DFT results

r2SCAN+rVV10 gives MgY3Ca3Se8 [R-3m, no. 166] a reflectivity (450 nm) of 20 %, a reflectivity (550 nm) of 17 %, a reflectivity (633 nm) of 14 % and a reflectivity (650 nm) of 13 %.